According to transition-state theory on r2SCAN-D4//PBE0-D3(BJ), the gas-phase reaction TiEt4 + NH3 → TiEt3(NH2) + C2H6 (remark: not checked against measurements; the barrier from the reactants' complex may be much higher) has a base-10 logarithm of the per-molecule reaction rate in s⁻¹ at 200 °C and p(co-reactant) = 100 Pa of -3.2, a base-10 logarithm of the per-molecule reaction rate in s⁻¹ at 300 °C and p(co-reactant) = 100 Pa of -2.4 and a base-10 logarithm of the per-molecule reaction rate in s⁻¹ at 400 °C and p(co-reactant) = 100 Pa of -1.8.